First-principles data

Task: estimate the HSE06 ΔSCF result for an added F atom (bonded to 2 Zn at 1.95 to 2.02 Å and 1 In at 2.36 Å; 1.0 Å into the amorphous InGaZnO4 from the interface) at an O vacancy with added 2 F (charge 0; 1.5 Å into the amorphous InGaZnO4 from the interface) in a stack of model 2 of an amorphous SiO$_{2}$ film on amorphous InGaZnO$_{4}$ (remark: atoms' shifts narrowly missed their lab check; one small model of the interface; includes a wider rearrangement of the stack).
Answer: core-level F 1s binding energy (from the valence band maximum of amorphous InGaZnO4, calibrated to one measured line) 682.85 eV

Q: What does PBEsol ΔSCF on r2SCAN+rVV10 geometries give for an F atom (bonded to B, and to Al of the surface; one of 2 alike) of intact adsorbed BF3 on amorphous Al$_{2}$O$_{3}$ with 7.2 F atoms/nm² (adsorbed at a surface density of 0.90 × 10¹⁴ per cm²) (remark: its lab check passed, but had no case like this; one small patch, and a learned potential made the glass; the surface is metastable, as it has a lower form; a bond of the surface opens)?
A: The core-level F 1s binding energy (from the vacuum level of the adsorbate-free surface, calibrated to one measured line) is 693.40 eV.

Q: What does HSE06 ΔSCF on r2SCAN+rVV10 geometries give for an F atom (in C5HF6O2; bonded to C; one of 6 alike) of reacted hexafluoroacetylacetone (enol) (split into C5HF6O2 (on Hf) and H (on O)) on a-HfO$_{2}$ with OH coverage of 6.7 nm⁻² (adsorbed at a surface density of 0.84 × 10¹⁴ per cm²) (remark: its lab check passed, but had no case like this; one small patch, and a learned potential made the glass; other products may be lower)?
A: The core-level F 1s binding energy (from the vacuum level of the adsorbate-free surface, calibrated to one measured line) is 692.81 eV.

Task: estimate the r2SCAN ΔSCF on r2SCAN+rVV10 geometries result for an F atom (in F4H2MoN; bonded to Mo) of the adsorbed product of the step N-MoF5* + NH3 → N-MoF4(NH2)* + HF (earlier: MoF6 binds at N-H and loses F as HF) on NH$_{2}$- and NH-covered beta-phase Si$_{3}$N$_{4}$(0001) (6.0 and 6.0 per nm², respectively) (adsorbed at a surface density of 0.67 × 10¹⁴ per cm²) (remark: its lab check passed, but had no case like this; the product may have lower forms; less sure, as electrons probably drifted into a level that the hole pulls down).
Answer: core-level F 1s binding energy (from the vacuum level of the adsorbate-free surface, calibrated to one measured line) 686.94 eV

Q: What does r2SCAN ΔSCF on r2SCAN+rVV10 geometries give for a surface F atom (bonded to Al of the adsorbate; 1.2 Å below the adsorbate-free surface's top heavy atom) beside reacted AlMe2(OiPr) (turned into C5H13AlFO (with F from the slab, on Si)) on F-covered Si(100)-p(2×1) with all dimers doubly occupied (one F per dimer Si) (adsorbed at a surface density of 0.85 × 10¹⁴ per cm²) (remark: its lab check passed, but had no case like this; other products may be lower)?
A: The core-level F 1s binding energy (from the vacuum level of the adsorbate-free surface, calibrated to one measured line) is 690.51 eV.

Q: What does r2SCAN ΔSCF on r2SCAN+rVV10 geometries give for an F atom (bonded to Ru of the surface; F-surface Ru 2.01 Å) of reacted ClF3 (split into ClF2 (on Ru) and F (on Ru)) on Ru(0001) surface with a monolayer of hydrogen adsorbed at fcc hollow sites (adsorbed at a surface density of 0.99 × 10¹⁴ per cm²) (remark: its lab check passed, but had no case like this; other products may be lower)?
A: The core-level F 1s binding energy (from the Fermi level, calibrated to one measured line) is 681.90 eV.

Q: What does PBEsol ΔSCF on r2SCAN+rVV10 geometries give for a surface F atom (bonded to Al, and to Si of the adsorbate; level with the adsorbate-free surface's top heavy atom) beside reacted SiCl4 (split into Cl3Si (on F) and Cl (on Al)) on AlN(0001), with three F for every four top Al atoms (coverage 1.00 per nm²) (remark: its lab check passed, but had no case like this; the slab has an unscreened polarization field; the slab's own field lowers the top's lines by roughly 0.55 eV against the substrate's; other products may be lower)?
A: The core-level F 1s binding energy (from the vacuum level of the adsorbate-free surface, calibrated to one measured line) is 694.71 eV.

Task: estimate the PBEsol ΔSCF on r2SCAN+rVV10 geometries result for an F atom (bonded to Zr of the surface; accepting an H bond from O) of reacted HF (split into F (on Zr) and H (on O)) on hydroxylated monoclinic ZrO2(-111), with 4.5 bridging OH per nm² (coverage 0.75 per nm²) (remark: its lab check passed, but had no case like this; other products may be lower).
Answer: core-level F 1s binding energy (from the vacuum level of the adsorbate-free surface, calibrated to one measured line) 688.88 eV

Task: estimate the HSE06 ΔSCF on r2SCAN+rVV10 geometries result for an F atom (bonded to Si of the surface) of reacted XeF2 (split into Xe (with no bond to the surface), CH3F (with CH3 from the slab, with no bond to the surface) and F (on Si)) on amorphous SiO$_{2}$ with 4.1 Si-CH$_{3}$ groups/nm² (adsorbed at a surface density of 0.69 × 10¹⁴ per cm²) (remark: its lab check passed, but had no case like this; one small patch, and a learned potential made the glass; other products may be lower).
Answer: core-level F 1s binding energy (from the vacuum level of the adsorbate-free surface, calibrated to one measured line) 691.53 eV

Q: What does r2SCAN ΔSCF on r2SCAN+rVV10 geometries give for an F atom (bonded to Mo, and to Co of the surface; one of 3 alike) of intact adsorbed MoF6 on bare Co(0001) (coverage 1.19 per nm²) (remark: its lab check passed, but had no case like this; at best metastable, as a reacted form is lower)?
A: The core-level F 1s binding energy (from the Fermi level, calibrated to one measured line) is 683.96 eV.

Q: What does PBEsol ΔSCF on r2SCAN+rVV10 geometries give for an F atom (bonded to Al of the surface) of reacted hexafluorobutadiene (split into 2 × F (on Al) and C4F4 (on Al and Ni)) on bare NiAl(110) (coverage 1.08 per nm²) (remark: its lab check passed, but had no case like this; other products may be lower)?
A: The core-level F 1s binding energy (from the Fermi level, calibrated to one measured line) is 683.37 eV.

Q: What does RPBE ΔSCF on r2SCAN+rVV10 geometries give for an F atom (in F3Si; bonded to Si; one of 2 alike) of reacted SiF4 (split into F3Si (on Ru) and F (on Al and Ru)) on bare, unpassivated (110) RuAl (adsorbed at a surface density of 1.00 × 10¹⁴ per cm²) (remark: its lab check passed, but had no case like this; other products may be lower)?
A: The core-level F 1s binding energy (from the Fermi level, calibrated to one measured line) is 685.18 eV.